Crystal	Method	Ea from the adsorbed reactant [eV]
CoH(PF3)_ads → Co(PF3)_ads + H_ads on silicon-terminated CoSi2(111)	RPBE//rev-vdW-DF2	0.14